DFT results

LiCuGa2Te4 in I-4, no. 82 by DFT (r2SCAN) → r2SCAN-calculated gap in the absence of spin-orbit effects 1.25 eV
LiTlY2S4 in Cmcm, no. 63 by DFT (r2SCAN) → r2SCAN-calculated gap in the absence of spin-orbit effects 1.88 eV